Computed values

According to PBEsol ΔSCF on HSE06 geometries, a Ge atom (bonded to 1 O at 1.80 Å and 3 Ge at 2.42 to 2.44 Å; 1.7 Å into the Ge from the interface) in a stack of GeO₂/Ge(001) (remark: atoms' shifts narrowly missed their lab check; one small model of the interface) has a core-level shift (CLS) of Ge 2p from its mean binding energy at interior sites of the germanium layer of 0.41 eV, an initial-state Ge 2p core-level shift with respect to the average line position in the Ge interior of 0.07 eV and a Ge 2p final-state shift vs. the mean BE inside the Ge layer of 0.34 eV.
According to hybrid DFT (HSE06), a near-interface interstitial O atom in the SiO₂-on-GaN(11̄00) stack (5.4 Å into the GaN from interface 1, bonded to 4 Ga at charge +2, bonded to 1 Ga + 1 N at charge 0) (remark: one site in one model; the defect moves or rebonds away from this site; this method missed its lab check) has a Fermi-contact term A_iso for N-14, atom of highest spin density, q = +1 of 29.0 MHz.
According to binary-encounter-Bethe (BEB) theory on G0W0 levels//ωB97X-D3(BJ), gaseous Ga(vinyl) (name: vinylgallium) (remark: not checked against measurements) has a 70 eV total electron ionisation (EI) cross-section of 8.98 Å², a 100 eV total electron ionisation (EI) cross-section of 8.60 Å², a 200 eV total electron ionisation (EI) cross-section of 6.85 Å², a 500 eV total electron ionisation (EI) cross-section of 4.20 Å² and a 1000 eV total electron ionisation (EI) cross-section of 2.64 Å².
According to RPBE//rev-vdW-DF2, the dissociation of adsorbed CH₃C(O)₂CHC(CH₂)O into adsorbed CH₃C(O)₂CHC(CH)O and H on Ir(100) has a transition-state energy relative to the adsorbed reactant of 0.65 eV.
According to DFT (LDA), wurtzite GaN co-doped with Mg (16.7% of cation sites) and Ti (16.7% of cation sites) ((0001) layer under equibiaxial strain of 0%, one Ga₃₂Mg₈Ti₈N₄₈ special quasi-random cell, domain-wall-free polarity inversion through the h-BN-like layered structure) (remark: not checked against measurements) has a transition-state energy for polarization switching, relative to the initial polar state of 363.2 meV per formula unit, an end-point energy difference of the switching path (final minus initial) at fixed dopant arrangement of 0.6 meV per formula unit and a half of the polarisation reversal 2P_s along the c-axis of 129.4 μC cm⁻².
According to optB88-vdW//rev-vdW-DF2, the reaction AlCpI2* → AlI2* + (Cp)* on Al/Cu-terminated θ-CuAl2(101) (remark: this method puts whole depositions too far uphill) has a ΔE_rxn (species adsorbed separately) of 0.27 eV.
At the r²SCAN on HSE06 geometries level, a N–Ge defect pair (NO–GeY) in cubic yttrium oxide [Ia3̄, no. 206] (charge +1, spin 1/2, on the Y site with 6 O at a mean 2.28 Å, about C1 symmetry, nucleus: O with 4 Y at 2.19 to 2.31 Å, 4.69 Å from the atom with the most spin) (remark: in a test radical the isotropic part was over 25% off the all-electron value) shows an isotropic hyperfine interaction with the oxygen-17 nucleus of -3.52 MHz and a ¹⁷O dipolar hyperfine coupling T (A∥ = a_iso + 2T) of -1.52 MHz.
According to hybrid DFT (HSE06), an O vacancy near the interface of monoclinic ZrO2(001) on amorphous SiO2 (0.6 Å into the amorphous SiO2 from interface 2, at a site bonded to 1 Si + 1 Zr) (remark: one site in one model; not converged with the cell's size; this method missed its lab check; includes rebonding) has a total mass-weighted displacement, +2/0 of 13.9 amu^½ Å.
At the r²SCAN on HSE06 geometries level, C on N's site next to a vacancy of N in h-BN [P63/mmc] (at the measured lattice, charge +1, spin 1/2, about Cs symmetry, nucleus: C with 3 B at 1.51 to 1.54 Å, part of the defect and with the most spin) (remark: in a test radical the isotropic part was over 25% off the all-electron value) shows an isotropic ¹³C hyperfine coupling constant of 70.6 MHz and a dipolar ¹³C hyperfine coupling constant T (A∥ = a_iso + 2T) of 53.1 MHz.
At the RPBE//rev-vdW-DF2 level, the decomposition of Ni(CH₂CHCH₂)₂* to Ni(CH₂CHCH₂)(CH₂CCH₂)* + H* over silicon-terminated NiSi₂(111) with preadsorbed chlorine (7.8 atoms/nm²) (slab cell with a surface area of 1.15 nm²) (remark: the surface itself rearranges; the layer rearranges into a higher form than its reference, and a lower one may exist) shows a transition-state level on the energy profile, with the gas-phase reactant as zero of 4.00 eV.
According to transition-state theory on r²SCAN+rVV10, the reaction Zn-O + H2 → Zn-H + H-O of one molecule with one Zn-O bond in amorphous Zn2SiO4 (at one 3.36 Å bond picked for a low transition state, with the attacked Zn bonded to 3 O, and the leaving O to 1 Si and 2 Zn at angles of 65°, 113° and 139° to the bond) (remark: not checked against measurements; a learned potential made the glass; other bonds change too; the search is unsure in glasses with a metal; reducing the cations instead may be far more favourable; the attacked bond doesn't fully break; a higher saddle may lie on the way; counted from a lower form of the glass; no tunnelling or back reaction) has a log₁₀ k_eff (effective rate per bond in s⁻¹, equilibrium with 1 bar gas, 400 °C) of 6.1 and a log₁₀ k_eff (effective rate per bond in s⁻¹, equilibrium with 1 bar gas, 900 °C) of 6.2.
At the harmonic transition-state theory on RPBE//rev-vdW-DF2 level, the SiH₂Cl₂* → SiHCl₂* + H* step on Ni-terminated δ-Ni₂Si(100), indexed with b < a < c, at an Si precoverage of 13.4 nm⁻² (slab cell with a surface area of 1.05 nm²) (remark: the surface itself rearranges) shows a log10 k_b (s⁻¹ per site, unit coverages) at 300 °C of -4.4 and a log10 of the reactive sticking probability at 300 °C of -11.5.
According to r²SCAN ΔSCF on r²SCAN+rVV10 geometries, a surface Si atom (bonded to H and 3 Si; 1.4 Å below the adsorbate-free surface's top heavy atom) beside intact adsorbed MoOCl4 on H/Si(100)-(2×1) (1 ML, one H per dimer atom) (adsorbed at an areal density of 0.85/nm²) (remark: its lab check passed, but had no case like this; partly dissociated, with a bond stretched by over 18%; at best metastable, as a reacted form is lower; a bond of the surface opens) has an E_B(Si 2p3/2) (adsorbate-free surface E_vac = 0, calibrated to one experimental line) of 104.00 eV, a silicon 2p3/2 core-electron binding energy shift (ΔCEBE) from the same level in the substrate of 0.15 eV, a Si 2p3/2 core-level shift excluding final-state screening, relative to the same line of the substrate of -0.03 eV and a final-state contribution to the Si 2p3/2 core-level shift relative to the substrate peak of 0.18 eV.
At the BEEF-vdW + harmonic transition-state theory on rescaled rev-vdW-DF2 geometries and vibrations level, outward diffusion of H at the N-terminated ε-TaN(101̄1) surface (9.5 hydrogen atoms per square nanometre adsorbed (8 per cell), the most weakly bound one diffusing from its most stable site between 2.15 and 4.3 Å deep to its most stable site up to 2.15 Å deep, the others staying on the surface, tunnelling not included) (remark: not checked against measurements) shows a rate constant at 200 °C expressed as log₁₀(k/s⁻¹) of -9.4, a rate constant at 300 °C expressed as log₁₀(k/s⁻¹) of -5.4 and a rate constant at 400 °C expressed as log₁₀(k/s⁻¹) of -2.6.
According to DFT (r2SCAN), a near-interface V_P at the HfO₂/InP(001) interface, In-terminated (2.0 Å into the InP from interface 2, the lower cation-terminated (001) face of InP against HfO2, at a site bonded to 4 In, Fermi level at the VBM of InP, against black P) (remark: one site in one model; includes a wider rearrangement of the stack; not checked against measurements) has an E_form(q = 0) of 2.70 eV and an E_form(q = -1) of 3.63 eV.
According to r²SCAN on HSE06 geometries, Al on Zr's site next to a vacancy of O in monoclinic ZrO2 [P21/c] (charge +2, spin 1/2, on the O site with 3 Zr at a mean 2.09 Å, about C1 symmetry, nucleus: Zr with 6 O at 2.02 to 2.22 Å, 2.15 Å from the atom with the most spin) has a quadrupolar coupling constant of ⁹¹Zr of -67.8 MHz and a net spin within the atom's Voronoi cell of -0.016 electrons.